r2SCAN meta-GGA predicts that H-doped Σ11 (113)[1-10] symmetric tilt grain boundary in fcc Rh (one solute atom per 0.84 nm²) (remark: not checked against measurements) has a free-surface segregation energy from an interstitial site in bulk Rh (negative if bound) (solute at its most stable site on either fracture surface) of -0.91 eV.